DFT results

compound & system & functional & remark & mean absolute ⁶⁷Zn quadrupolar coupling constant C_Q over all sites [MHz] & average absolute ⁶⁷Zn NQCC (C_Q) across the 15 sites bonded to 4 O atoms [MHz] & average absolute ⁶⁷Zn NQCC (C_Q) across the 7 sites bonded to 5 O atoms [MHz] \\
\hline
low-density amorphous structure of InGaZnO$_4$ at 5.53 grams per cubic centimetre & 24 Zn atoms, quenched, defect-free, sample ID 2 & r2SCAN with semicore states & such values missed their lab check; a learned potential made the glass & 25.8 & 24.0 & 22.5 \\